DFT results

With r2SCAN+U shifted to the HSE06 gap, we obtain for MnBO3 (R-3) a computed E_onset − Eg of 0.05 eV, a threshold energy for direct absorption of 10 per micrometer of 1.89 eV, an α_direct at λ = 589 nm of 61 per μm and a maximum theoretical PV efficiency for a 0.5-micrometer-thick absorber (direct absorption only) of 26.0 %.

Calculations on Mo2B3 (Cmcm) with r2SCAN meta-GGA yield an electronic density of states at the Fermi level N(EF) of 0.39 per eV per atom.